Calculated properties

Compound & Space group & Functional & ZrRhSb–ZrRhBi mixing energy (F-43m endmembers as reference) [meV per atom] \\
\hline
BiRh2SbZr2 & P-4m2 & PET-OMat-S (machine-learned potential) & 2.648 \\